Simulation summary

At the HSE06 level, In on Hf's site next to Si on Hf's site in monoclinic HfO2 (P21/c) (remark: the host may rearrange around In_Hf–Si_Hf(+2); shallow levels aren't counted) shows a maximum stable defect charge q of 2 e.
At the HSE06 level, an As–Be defect pair (As_Si–Be_Si) in 4H-silicon carbide (remark: shallow levels aren't counted) shows a maximum stable defect charge q of 0 e and a q_min (most negative stable charge) of -1 e.